First-principles data

With HSE06-D3(BJ)//r²SCAN+rVV10 with a CCSD(T) cluster correction, we obtain for the etch step (*Si)2(*SiH)SiH + HCl(g) → (*Si)(*SiH)SiHCl + *SiH (HCl breaking the Si-Si back bond; biaxially strained by +2%) on (100) silicon with a 2×1 dimer reconstruction and every dimer atom singly H-terminated (1.23 nm² cell) (remark: not checked against measurements) a pre-reaction adsorption energy (negative = favorable) of -0.19 eV and a reaction energy from separated reactants to product of -0.27 eV.
Calculations on the etch step (*O)2SiF2 + H2O(g) → (*O)SiF2(OH) + *OH (H2O breaking the Si-O back bond) on α-quartz SiO2(0001) with 9.7 geminal silanols per nm² (1.44 nm² cell) with r²SCAN+rVV10 (remark: not checked against measurements) yield a pre-reaction adsorption energy, negative for a bound state of -0.73 eV and a reaction energy from the separated reactants to the product of -0.35 eV.
Calculations on the reaction Si2H6(g) → Si2H5* + H* (dissociative adsorption) at the two atoms of one dimer (bare Si and bare Si) on clean Ge(001)-2×1, with its top layer of Si (2.56 nm² cell) with RPBE//r²SCAN+rVV10 (remark: not checked against measurements) yield an adsorption energy prior to reaction, negative for binding of 0.18 eV and a reaction energy relative to the separated reactants of -1.52 eV.